Computed values

| Crystal | Symmetry | Functional | Result |
|---|---|---|---|
| TlCO3 | R-3 | DFT-r2SCAN | electrons per atom (filled shells, Tl 6s) 1.4; band centre from the valence band top (filled shells, Tl 6s) -3.29 eV; electrons per atom (filled shells, Tl 6p) 0.6; band centre from the valence band top (filled shells, Tl 6p) -4.62 eV; electrons per atom (filled shells, C 2p) 1.4; band centre from the valence band top (filled shells, C 2p) -6.06 eV |
| KCoAu3C6N6 | P312 | DFT-r2SCAN | hole mass (in the ab plane) 6.1 m_e; hole mass (along c) 2.1 m_e |